Computed values

Calculations on the etch step (*Si)2(*SiCl)Si• + C2F6(g) → (*Si)2(*SiCl)SiF + CF3(CF2)(g) (the dangling bond taking F from C2F6) on (2×1) Si(100) with Cl on every dimer atom, one each (1.18 nm² supercell) with r²SCAN+rVV10 yield a r(Si-F) at the TS, bond formed of 1.99 Å, an interatomic F-C distance in the activated complex (bond cleaved by the reaction) of 1.70 Å and a ν_imag of the transition state (lower bound) of 679 cm^-1. Calculations on the etch step (*O)3SiF + HF(g) + NH3(g) → (*O)2SiF2 + *OH + NH3(g) (HF breaking the Si-O back bond, with NH3 as the proton's relay) on α-cristobalite SiO2(101) with 4.9 F per nm² (1.63 nm² cell) with r²SCAN+rVV10 (remark: the saddle covers only a later part of the step) yield a Si-F distance at the transition state (a bond that the reaction forms) of 1.59 Å, a N-H distance at the transition state (a bond that the reaction forms) of 1.02 Å, a O-H distance at the transition state (a bond that the reaction forms) of 1.52 Å, a fluorine–hydrogen separation in the transition state for the bond that breaks of 2.34 Å, a nitrogen–hydrogen separation in the transition state for the bond that breaks of 1.11 Å and a silicon–oxygen separation in the transition state for the bond that breaks of 2.30 Å.